| Formula | Symmetry | System | Method | Result |
|---|---|---|---|---|
| (112̄0) Ni₂TiLaGe₂ surface | P3̄m1 | film 4.1 angstroms in thickness | r²SCAN | work function 3.82 eV |
| Al₇Cu | P1 | neutral vacant Al site (next to 8 Al and 4 Cu), Al-rich environment, 32 atoms per supercell | PBEsol | defect formation energy 0.63 eV |
| (110) Ni₂Co₂GeSi₃ surface | Fmm2 | film 4.4 angstroms in thickness | LDA | work function 5.03 eV |
| (001) HfCu₂BaSe₄ surface | I222 | film 4.2 angstroms in thickness | HISS | ionization potential 6.32 eV |
| AlGa₅P₃Sb₃ | Pmm2 | neutral P antisite on the Ga site (site 1 of 5), relative to the pure elements, supercell of 24 atoms | PBEsol | defect formation energy 1.75 eV |
| L10 FeNi | - | Sb atom occupying a Fe lattice site, 1/16 substitution | r2SCAN+rVV10 | density of states within about 0.4 eV of the Fermi level 0.602 states/eV per atom; spin polarisation near the Fermi level -51.82 %; net spin moment of the cell 53.58 μB; largest spin moment on one atom 3.042 μB |
| (100) SnAlZn₂Ba surface | I4mm | film 4.6 angstroms in thickness | PBEsol | work function 3.54 eV |
| Al₆AsP₅ | R3 | - | PBEsol | mean electron mass 0.31 electron masses |